DFT results

Task: estimate the r²SCAN+rVV10 with HSE06 band edges result for a film of Re(0001) on Hf-terminated SrHfO3(010).
Answer: n-SBH 2.31 eV

Task: estimate the r²SCAN+rVV10 with HSE06 band edges result for a HfMo2(110) (Fd-3m)/ZnS(110) (F-43m) Schottky contact (remark: this method failed a lab check: a barrier's change between two metals on one substrate).
Answer: n-SBH 0.78 eV and p-SBH 2.63 eV

Task: estimate the r²SCAN with HSE06 band edges result for the HfPt3/InGaP2(001) metal-semiconductor junction (remark: this method failed its lab check).
Answer: n-SBH 1.01 eV and p-SBH 0.72 eV

Task: estimate the r²SCAN with HSE06 band edges result for the TaSi2/Si(100) metal-semiconductor junction, with segregated Y (remark: this method failed its lab check).
Answer: n-SBH 0.47 eV and p-SBH 0.65 eV

Q: What does r²SCAN+rVV10 with HSE06 band edges give for an YZn(110) (Pm-3m)/CdZnTe2(112) (P-4m2) [zincblende (110)] Schottky contact (remark: this method failed a lab check: a barrier's change between two metals on one substrate)?
A: The n-SBH is 0.43 eV and the p-SBH is 1.10 eV.

Task: estimate the r²SCAN+rVV10 with HSE06 band edges result for monolayer InSe on Td-MoTe2 (remark: this method failed a lab check: a barrier's change between two contacts, against spectra).
Answer: n-SBH 0.778 eV and p-SBH 1.634 eV

Task: estimate the r²SCAN with HSE06 band edges result for the Ta2C/Si(100) metal-semiconductor junction (remark: this method failed its lab check).
Answer: n-SBH 0.40 eV and p-SBH 0.71 eV

Q: What does r²SCAN+rVV10 with HSE06 band edges give for monolayer MoSe2 on ZrSiSe (remark: this method failed a lab check: a barrier's change between two contacts, against spectra)?
A: The n-SBH is 1.20 eV and the p-SBH is 0.605 eV.

Q: What does r²SCAN+rVV10 with HSE06 band edges give for Pd(111) on HfO2(101) (tetragonal zirconia structure)?
A: The n-SBH is 3.14 eV.

Task: estimate the r²SCAN+rVV10 with HSE06 band edges result for monolayer GeSe on Mo(100) (remark: the sheet didn't stay whole; this method failed a lab check: a barrier's change between two contacts, against spectra).
Answer: n-SBH 1.102 eV and p-SBH 0.768 eV

Task: estimate the r²SCAN+rVV10 with HSE06 band edges result for a Mo2C(010) (Pbcn)/CaGe2O5(010) (P-1) Schottky contact (remark: this method failed a lab check: a barrier's change between two metals on one substrate).
Answer: n-SBH 1.16 eV and p-SBH 3.51 eV

Task: estimate the r²SCAN with HSE06 band edges result for the ZrNi/AlP(001) metal-semiconductor junction (remark: this method failed its lab check).
Answer: n-SBH 0.61 eV and p-SBH 1.64 eV

Task: estimate the r²SCAN+rVV10 with HSE06 band edges result for monolayer SnSe contacted by TiS2 (remark: this method failed a lab check: a barrier's change between two contacts, against spectra).
Answer: n-SBH 1.542 eV and p-SBH 0.004 eV

Task: estimate the r²SCAN with HSE06 band edges result for IrGa on α-Ga2O3(0001) (remark: this method failed its lab check).
Answer: n-SBH 1.50 eV and p-SBH 3.12 eV

Q: What does r²SCAN+rVV10 with HSE06 band edges give for monolayer SnO contacted by TaN(100) (remark: the sheet didn't stay whole; this method failed a lab check: a barrier's change between two contacts, against spectra)?
A: The n-SBH is 1.806 eV and the p-SBH is 2.182 eV.

Q: What does r²SCAN with HSE06 band edges give for the TaSi2/Si(100) metal-semiconductor junction, with segregated W (remark: this method failed its lab check)?
A: The n-SBH is 0.70 eV and the p-SBH is 0.42 eV.